r2SCAN meta-GGA predicts that GaTaO4 in C2/m has an O 2p orbital occupancy per atom of 4.9 and a centroid of the occupied O 2p PDOS (E_VBM = 0) of -2.36 eV.
r2SCAN meta-GGA gives monoclinic BaZrMoN4 in P2_1/m an incompressibility of 75 GPa.
r2SCAN meta-GGA gives NaZn13-type BaCu13 a modulus of rigidity (G) of 41.5 GPa, an E of 111 GPa, a Poisson's ratio σ of 0.33, a theoretical density of 8.19 g/cm^3, a bulk modulus under hydrostatic loading of 111 GPa and an elastic anisotropy (universal index) of 0.00.
r2SCAN meta-GGA predicts that orthorhombic Mg14ZnAl in Amm2 has an unscreened plasma frequency of 5.97 eV, a v_F,rms of 8.94 ×10⁵ m/s, a ρλ of 13.1 ×10⁻¹⁶ Ω m², a minimum plasma energy ħω_p of 5.92 eV, a largest principal value of ω_p of 6.04 eV and a ρλ along the most favorable axis of 12.9 ×10⁻¹⁶ Ω m².